DFT results

* amorphous SiO2 with 4.1 F per nm², etch step (*O)2SiF2 + F(g) → (*O)SiF3 + *O• (F• breaking the Si-O back bond, from the Si side), at a site where one Si atom starts bonded to F at 1.56, F at 1.58, O at 1.60, O at 1.61 Å, 1.45 nm² cell: transition-state theory on HSE06-D3(BJ)//r2SCAN+rVV10 with a ωB97M-V cluster correction (remark: r2SCAN+rVV10 missed its lab check on barriers; one patch of a glass that a learned potential made; one site of one small amorphous model; semilocal DFT tends to lower or remove radicals' barriers; the surface is metastable, as it has a lower form) log10(rate/s⁻¹) per free site, from the gas at 1 Torr and 25 °C 1.9, log10(rate/s⁻¹) per free site, from the gas at 1 Torr and 250 °C 2.8, log10(rate/s⁻¹) per free site, from the gas at 1 Torr and 600 °C 3.3, base-10 logarithm of the forward rate constant in s⁻¹ at 25 °C, with the adsorbed state as the initial state 8.4
* Ge(100)-(2×1):F with one F per dimer atom, etch step Br2(g) → Br (on a further Ge and a further Ge) + Br (on the site's own Ge), with the surface's Ge-Ge parted, and Ge-F formed (the first reaction of Br2 near the Ge-Ge back bond of (*Ge)2GeF2; once the site has reacted with 1 F2), 1.28 nm² cell: transition-state theory on rev-vdW-DF2//r2SCAN+rVV10 (remark: r2SCAN+rVV10 missed its lab check on barriers; another bond may react more easily) log10(r/s⁻¹) for barrier crossing per vacant site from the gas at 1 Torr and 25 °C 1.1, log10(r/s⁻¹) for barrier crossing per vacant site from the gas at 1 Torr and 250 °C 1.3, log10(r/s⁻¹) for barrier crossing per vacant site from the gas at 1 Torr and 600 °C 1.6, log10 of the forward rate constant (s⁻¹) at 25 °C, starting from the adsorbed reactant 7.9, log10 of the forward rate constant (s⁻¹) at 250 °C, starting from the adsorbed reactant 9.7, log10 of the forward rate constant (s⁻¹) at 600 °C, starting from the adsorbed reactant 10.6